Computed values

Task: estimate the DFT (r2SCAN) result for half-Heusler TiIrAs.
Answer: energy of formation -0.97 eV/atom

Task: estimate the DFT (r2SCAN) result for AgSnO(PO4) (C2/c).
Answer: volume 12.4 Å³/atom